Simulation summary

According to PBEsol, the band of the O-H stretch of hydrogen-bonded OH bonded to Si (the higher in wavenumber of 2 such; one mode per cell) at the reacting site after the step Ge-O-H* + Hf(NMe2)4 → Ge-O-Hf(NMe2)3* + HNMe2 (earlier: GeCl4 binds at O-H and loses Cl as HCl, then H2O replaces the grafted group's Cl with OH, releasing HCl (three times)) on low-cristobalite SiO₂(101) (single-silanol coverage: 4.9 nm⁻²) (cell area 1.6 nm²) (remark: not checked against measurements; the product may have lower forms) has an integrated IR absorption intensity per cell, polarised along the surface normal of 340 km/mol.